bare tetragonal SrTiO3(001), SrO-ended, ordered monolayer of the sulfonic acid C12H26O3S (R-SO3H → RSO3* + H*, R = dodecyl, H* on a surface anion), 4.95 molecules/nm², 3 per cell
functional: optB88-vdW on rev-vdW-DF2 geometries
remark: not checked against measurements
energy of reaction per attached molecule starting from the unfunctionalised substrate and the gas (negative if downhill): -4.00 eV